Simulation summary

V2CuSn [Imm2, #44] by DFT-r2SCAN → volume 15.5 Å^3/atom
Sr3Y2P4 [Immm] by DFT-r2SCAN → magnetic moment 0.00 μB/atom
Mn5Si3-type Zr5Si3 [P63/mcm, #193] by DFT-r2SCAN → density ρ 5.82 g/cc, energy relative to competing phases 22 meV per atom, Fermi-level density of states 0.37 per eV per atom; vs observed: density 5.88 g/cm³ (hexagonal, theoretical density)
ferroelectric orthorhombic zirconium oxide by DFT-PBEsol → formation enthalpy -3.50 eV atom⁻¹; vs observed: ZrO2 (monoclinic, P21/c): formation enthalpy -1080 kJ/mol (298 K)
spinel zinc aluminum sulfide by the RPA on two polymorphs → RPA correction to the energy difference E − E_start 0.0 meV per atom, E_RPA − E_RPA(start) 0.0 meV per atom
LaMoO4 [P4/nmm, #129] by r2SCAN+U → shear modulus 45 GPa, Young's modulus of elasticity 102 GPa
La3Zr5Ta2 [P4/mmm, #123] by DFT-r2SCAN → density ρ 7.97 g/cc, energy relative to competing phases 157 meV per atom, cohesive energy 5.46 eV atom⁻¹, Fermi-level density of states 1.41 per eV per atom
Co2ZnSi [Fm-3m, #225] by DFT-r2SCAN → density ρ 8.11 g/cc, energy relative to competing phases 33 meV per atom, cohesive energy 4.14 eV atom⁻¹, Fermi-level density of states 0.30 per eV per atom
Ti5MoC6 [C2/m, #12] by DFT-r2SCAN → volume 10.1 Å^3/atom
NiSn2Te3 [P-3m1, #164] by r2SCAN+rVV10 → volume 26.8 Å^3/atom
CoRu4Rh3 [P-6m2, #187] by DFT-r2SCAN → magnetic moment 0.00 μB/atom
SrCoSb2S5 [P21/c, #14] by DFT-r2SCAN → formation enthalpy -0.81 eV atom⁻¹